Zr$_8$Ni$_3$Au [C222], Pt substitutional on Ni (site 1 of 3), 1 in 9
functional: MACE-MPA-0 (machine-learned potential)
energy of substitution: -1.36 eV

paraelectric BaAl$_2$O$_4$, Zr substitutional on Al, 1 in 12
functional: MACE-MPA-0+D3(BJ) (machine-learned potential)
energy of substitution: 0.46 eV